First-principles data

Compound  Symmetry  System  Functional  Share of the heat-carrying phonons' scattering that is by four-phonon collisions at 300 K by the Boltzmann equation in r2SCAN+U, with one element's mass changed [%]  Free path beyond which half of the heat is carried at 300 K by the Boltzmann equation in r2SCAN+U, with one element's mass changed [nm]  Lattice thermal conductivity along a at 300 K by the Boltzmann equation in r2SCAN+U, with one element's mass changed [W/(m K)]  Lattice thermal conductivity along b at 300 K by the Boltzmann equation in r2SCAN+U, with one element's mass changed [W/(m K)]  Lattice thermal conductivity along c at 300 K by the Boltzmann equation in r2SCAN+U, with one element's mass changed [W/(m K)]
Cu2CdO4  I41/a  temperature: 300, mass of: Cd, mass: 40.0  Boltzmann equation in r2SCAN+U, with Cd's mass set to 40  5.4  41.2  10.71  10.71  14.22